Formula & Symmetry & Theory & Birefringence & Refractive index \\
\hline
CoNa2O7V2 & P-42_1m, tetragonal & HSE06, on the structure from r²SCAN+U, of the electrons alone, at long wavelengths & 0.204 & 1.765 \\